Q: What does r2SCAN+rVV10 give for C26H16CuN4O4 (space group P-1, No. 2)?
A: The ⟨V_Bader⟩(N) is 18.3 Å3, the ⟨V_Bader⟩(H) is 6.0 Å3, the ⟨V_Bader⟩(Cu) is 11.4 Å3, the ⟨V_Bader⟩(C) is 10.1 Å3 and the ⟨V_Bader⟩(O) is 16.0 Å3.

Q: What does DFT-r2SCAN give for In7Pd4Y3 (space group C2/m, No. 12)?
A: The ⟨V_Bader⟩(Y) is 17.2 Å3, the ⟨V_Bader⟩(Pd) is 24.2 Å3 and the ⟨V_Bader⟩(In) is 22.5 Å3.

Task: estimate the r2SCAN+rVV10 result for Rb5LiSb2 (space group P63/mmc).
Answer: ⟨V_Bader⟩(Rb) 36.0 Å3, ⟨V_Bader⟩(Li) 5.0 Å3 and ⟨V_Bader⟩(Sb) 82.7 Å3

Q: What does DFT-r2SCAN give for GaAuAgMg (space group F-43m, No. 216)?
A: The ⟨V_Bader⟩(Mg) is 5.6 Å3, the ⟨V_Bader⟩(Ag) is 20.4 Å3, the ⟨V_Bader⟩(Au) is 25.9 Å3 and the ⟨V_Bader⟩(Ga) is 15.6 Å3.

Q: What does DFT-r2SCAN give for BiIr2Ti2As (space group Pm, No. 6)?
A: The ⟨V_Bader⟩(Ti) is 10.7 Å3, the ⟨V_Bader⟩(Ir) is 23.8 Å3, the ⟨V_Bader⟩(Bi) is 24.3 Å3 and the ⟨V_Bader⟩(As) is 19.6 Å3.

Task: estimate the r2SCAN+U+rVV10 result for Co2TlKCl6 (space group C2/c, No. 15).
Answer: ⟨V_Bader⟩(K) 20.0 Å3, ⟨V_Bader⟩(Tl) 32.3 Å3, ⟨V_Bader⟩(Co) 13.1 Å3 and ⟨V_Bader⟩(Cl) 33.7 Å3

Q: What does DFT-r2SCAN give for ordered Hf0.5Zr1.5N (space group P-3m1, No. 164)?
A: The ⟨V_Bader⟩(Hf) is 21.2 Å3, the ⟨V_Bader⟩(Zr) is 16.8 Å3 and the ⟨V_Bader⟩(N) is 12.4 Å3.

Q: What does DFT-r2SCAN give for Pt9RhLa2 (space group Cmmm, No. 65)?
A: The ⟨V_Bader⟩(La) is 19.9 Å3, the ⟨V_Bader⟩(Rh) is 16.6 Å3 and the ⟨V_Bader⟩(Pt) is 18.4 Å3.

Task: estimate the DFT-r2SCAN result for RuCs4O5 (space group C2, No. 5).
Answer: ⟨V_Bader⟩(Cs) 35.1 Å3, ⟨V_Bader⟩(Ru) 11.2 Å3 and ⟨V_Bader⟩(O) 16.6 Å3

Task: estimate the r2SCAN+rVV10 result for RbFrI2 (space group R-3m, No. 166).
Answer: ⟨V_Bader⟩(Fr) 47.4 Å3, ⟨V_Bader⟩(Rb) 31.3 Å3 and ⟨V_Bader⟩(I) 64.2 Å3

Task: estimate the r2SCAN+rVV10 result for ZnYRbS3 (space group Cmcm, No. 63).
Answer: ⟨V_Bader⟩(Rb) 27.4 Å3, ⟨V_Bader⟩(Y) 14.1 Å3, ⟨V_Bader⟩(Zn) 12.9 Å3 and ⟨V_Bader⟩(S) 32.3 Å3

Task: estimate the DFT-r2SCAN result for Au2LaAs2 (space group Cmcm, No. 63).
Answer: ⟨V_Bader⟩(La) 21.1 Å3, ⟨V_Bader⟩(Au) 19.1 Å3 and ⟨V_Bader⟩(As) 24.2 Å3